DFT results

Within r²SCAN, NaPb2SbS4 in Cm is found to have a density of 5.53 g/cm³, an energy above competing phases of 41 meV/atom and a cohesive energy of 3.33 eV/atom.

NiTi2S4 in C2/m was studied in r²SCAN, where its density equals 4.12 g/cm³, its energy above competing phases equals 8 meV/atom, its cohesive energy equals 5.03 eV/atom and its states at Fermi level equals 0.32 per eV per atom.

Within r2SCAN+D4, WSF4 in I4mm is found to have a density of 4.39 g/cm³ and an energy above competing phases of 89 meV/atom.

Within r²SCAN, SrSbH in P2_1/m is found to have a density of 4.48 g/cm³, an energy above competing phases of 102 meV/atom, a cohesive energy of 2.90 eV/atom and a states at Fermi level of 0.13 per eV per atom.

Within r²SCAN, La3O4Br in Cm is found to have a density of 5.88 g/cm³ and a cohesive energy of 6.53 eV/atom.

Within r²SCAN, RbBOF2 in Cmc2_1 is found to have a density of 3.39 g/cm³, an energy above competing phases of 22 meV/atom and a cohesive energy of 5.27 eV/atom.

Within r²SCAN, HgRh2S4 in Fd-3m is found to have a density of 6.67 g/cm³, an energy above competing phases of -26 meV/atom and a cohesive energy of 3.85 eV/atom.

Na3MnO4F2 in C2 was studied in r2SCAN+rVV10, where its density equals 2.69 g/cm³ and its cohesive energy equals 4.01 eV/atom.